Simulation summary

## AlO(OH) (Pmn21)
a switching path (energies and Berry phases in r2SCAN+D4) results
ideal switching field: 21.4 MV/cm